Simulation summary

GeSi<sub>9</sub> (Cm, No. 8), substitutional P on the Si site (P<sub>Si</sub>) (site 1 of 5), substitution level 1/27 / GGA-PBEsol / substitutional energy 0.23 eV